DFT results

Compound; Symmetry; Theory; Remark; Mixing enthalpy with respect to Cmm2 AlB3P2As2 and Cmm2 AlB3N2As2 [meV atom⁻¹]
AlB3PNAs2; Cm, monoclinic; LDA; doubtful: it includes the strain energy of another functional's geometry; 90.11